First-principles data

We ran HISS+SOC on a Ga2AlSb3(10-10) slab (P63mc) (7.5 Å thick) and found that its computed smallest direct gap is 1.282 eV. When the (10-11) surface of Li2CaAg2P2 (R-3m) (7.3 Å film) is calculated with DFT-PBEsol, the computed smallest direct gap is 0.356 eV.